- Al2Cu5Si (I4/mmm), (100) surface plane, 3.8 Å film: r2SCAN density of electronic states g(E) within roughly 0.2 eV on either side of the Fermi level 0.433 states/eV per atom
- Ba5Sr2Au2 (P-3m1): r2SCAN formation energy from the elements -0.3 eV per atom
- AuMgBa (P4/nmm), (101) surface plane, 15.9 Å film: HSE06 density of electronic states g(E) within roughly 0.2 eV on either side of the Fermi level 0.605 states/eV per atom
- CoBaP2O7 (P-1), substitutional tin on the phosphorus site (site 2 of 2), 1 in 8: PBEsol net spin magnetization integrated over the cell 13 Bohr magnetons, maximum site-projected spin moment 2.595 Bohr magnetons
- Heusler LiNi2Ge (Fm-3m), Zn substituting for Ni, 1 in 16: r2SCAN+rVV10 ΔE_sub 0.6 eV
- Pt3Fe (P6_3/mmc), (10-11) surface plane, 9.7 Å film: PBEsol+DMFT long-time d-shell moment in the paramagnet (maximum over sites) 2.985 Bohr magnetons, largest instantaneous d-shell moment m_inst 3.099 Bohr magnetons
- Pt4NiSc (Cmmm): vdW-DF-cx (remark: doubtful: it includes the strain energy of another functional's geometry) mixing energy relative to ScNi5 and ScPt5 in the P6/mmm structure -83.68 meV atom⁻¹
- AlLa2Mg (P4/mmm), substitutional zinc on the aluminum site, 1 in 8: r2SCAN density of electronic states g(E) within roughly 0.4 eV on either side of the Fermi level 0.777 states/eV per atom
- Sn4Mn4La3 (Immm): PBEsol (remark: not the ground state) atomic volume 23 Å^3/atom
- GaCu2BSe2S2 (Ama2): r2SCAN formation energy from the elements -0.4 eV per atom
- InPd5Se (P4/mmm), substitutional sulfur on the selenium site, 1 in 4: r2SCAN+SOC density of electronic states g(E) within roughly 0.4 eV on either side of the Fermi level 0.407 states/eV per atom
- Ti2NAs (P6_3/mmc), neutral arsenic vacancy, 32-atom cell: HSE06 density of electronic states g(E) within roughly 0.4 eV on either side of the Fermi level 0.321 states/eV per atom
- AuPd2Ca4 (R-3m), (0001) surface plane, 8.1 Å film: WC density of electronic states g(E) within roughly 0.2 eV on either side of the Fermi level 0.641 states/eV per atom
- W3MoSe7Te (Pm), neutral W vacancy (site 3 of 3), 24-atom cell, from the pure elements: OFR2 (remark: doubtful: it includes the strain energy of another functional's geometry) formation energy 4.4 eV
- MnCo5Ga2 (I4/mmm), (100) surface, 8.0 Å film: PBEsol workfunction 4.8 eV
- Mo2WS5Te (P3m1): r2SCAN calculated HOMO-LUMO energy gap ΔEHL 0.062 eV
- VPdS2 (P-6m2): WC density of electronic states g(E) within roughly 0.2 eV on either side of the Fermi level 0.623 states/eV per atom, mean magnitude of the group velocity on the Fermi surface 2.909 10⁵ m/s
- GeSi2C3 (Cm): PBEsol atomic volume 11 Å^3/atom
- Co3Pt4Ni (I4/mmm), neutral Ni-on-Co antisite (next to 4 Ni and 8 Pt), 32-atom cell, from the pure elements: SOGGA (remark: doubtful: it includes the strain energy of another functional's geometry) formation energy -0.1 eV
- NiHfSi (R-3m): r2SCAN+rVV10 (remark: doubtful: the gap is so narrow that the bands may be inverted) electron effective mass m* 3.13 m₀
- Ag3AuBa3, slab cut parallel to the (100) plane, about 11 Å thick (on the ordered crystal's own axes), with Zn for the outermost Ag: r2SCAN workfunction 2.4 eV
- SnAg5 (R32), substitutional lead on the tin site, 25% Pb: r2SCAN lattice parameter a 5.134 Å, lattice parameter c 14.53 Å, average nearest-neighbor distance at the 12-coordinate dopant site 3.000 Å, ΔV_atom/V_atom 1.067 %
- AlZn3 (P4/mmm), (110) surface plane, 9.8 Å film: PBEsol surface energy γ 1.1 J/m²
- Al3Cu3Ir2 (P3m1), (11-20) surface plane, 4.2 Å film: HSE06 (remark: doubtful: it includes the strain energy of another functional's geometry) surface energy γ 1.6 J/m²